We ran transition-state theory on r2SCAN+rVV10 on the reaction Hf(NO3)4 → Hf(NO3)3* + NO3* at a full inhibitor layer of acetic acid (bound by AcOH + OH* → C2H3O2* + H2O; 6.7 per nm²) on amorphous HfO$_2$ with 6.7×10¹⁴ OH/cm² (supercell area 1.19 nm², p$_{gas}$ = 10 Pa) (remark: not checked against measurements; a higher saddle may lie on the way; a surface atom is drawn up, over an unknown barrier; no saddle was found; one patch of a glass that a learned potential made; the product can fall back, so it assumes a further step that takes 1 s; the products lie above the transition state; with estimated vibrations) and found that its log₁₀ of the net reaction rate per surface site (s⁻¹) at 150 °C, side reactions ignored is -26.5, its log₁₀ of the net reaction rate per surface site (s⁻¹) at 250 °C, side reactions ignored is -21.7 and its log₁₀ of the net reaction rate per surface site (s⁻¹) at 350 °C, side reactions ignored is -20.6.
We ran transition-state theory on rev-vdW-DF2//r2SCAN+rVV10 on the reaction MoCl5 → MoCl4* + Cl* at a full inhibitor layer of p-toluidine (bound by toluidine → C7H8N* + ½ H2; 5.6 per nm²), less one molecule per cell, on bare TiN(100) (1.78 nm² cell, gas at 10 Pa) (remark: not checked against measurements; each molecule is taken to wait as the bound ion; from a constrained structure, not a true saddle; the adsorbed precursor is ionized, so this holds only at about one per cell; the product can fall back, so it assumes a further step that takes 1 s; the top may be a constrained point on the way into the layer; with estimated vibrations) and found that its log₁₀ of the net reaction rate per surface site (s⁻¹) at 250 °C, side reactions ignored is -20.8, its log₁₀ of the net reaction rate per surface site (s⁻¹) at 400 °C, side reactions ignored is -19.5 and its log₁₀ of the net reaction rate per surface site (s⁻¹) at 550 °C, side reactions ignored is -18.6.
When the reaction O-H* + SiHCl3 → O-SiHCl2* + HCl on amorphous SiO2 with 4.1 OH per nm² (1.45 nm² cell, gas at 10 Pa) is calculated with transition-state theory on ωB97M-V//r2SCAN+rVV10 (remark: r2SCAN+rVV10 missed its lab check on sticking probabilities; a lower path may exist; one patch of a glass that a learned potential made; the adsorbed and transition states count from slightly different forms of the surface; the reference surface relaxed to a lower form; the slab has a lower form), the log₁₀ of the net reaction rate per surface site (s⁻¹) at 150 °C, side reactions ignored is -4.5.